Simulation summary

We ran r²SCAN on the neutral Ti self-interstitial (Ti_i) in HfTi3Ga2 (space group Pmc21) (periodic cell with 24 atoms) and found that its density of states within about 0.4 eV of the Fermi energy is 0.968 states/eV per atom.
When a (001)-oriented NaCl-type GaTe surface (14.5 Å thick film) is calculated with HSE (remark: doubtful), the electron work function is 4.75 eV.
We ran B1WC on vanadium on the Sr site in NaCl-type SrO (1/16 substitution) and found that its calculated highest occupied to lowest unoccupied eigenvalue gap is 2.278 eV, its net spin magnetization integrated over the cell is 3 Bohr magnetons and its maximum atom-resolved spin moment is 2.582 Bohr magnetons.
When a neutral Zn antisite on the Cd site (Zn_Cd) (site 1 of 2) in MgCd2Zn4O7 (space group Cm) (vs. pure elements, 42 atoms/cell) is calculated with MACE-MPA-0 (machine-learned potential), the formation energy is -0.69 eV.
When a (100)-oriented Hf2Ta3VC6 surface (space group C2/m) (14.1 Å thick film) is calculated with HSE, the density of states within about 0.2 eV of the Fermi energy is 0.248 states/eV per atom.
We ran HISS on a (100)-oriented Ir8Cu surface (space group I4/mmm) (4.0 Å thick film) and found that its calculated VBM–CBM gap is 0.00 eV.
We ran HISS on a (110)-oriented Mg4Sc5Al surface (space group P4/mmm) (5.0 Å thick film) and found that its density of states within about 0.2 eV of the Fermi energy is 0.883 states/eV per atom.
We ran r²SCAN on LiTaCoGa (space group F-43m) and found that its unit-cell edge length a is 5.871 angstrom, its calculated density is 10.39 g/cm^3, its average nearest-neighbor distance ⟨dNN⟩ is 2.542 angstrom and its smallest interatomic separation is 2.542 angstrom.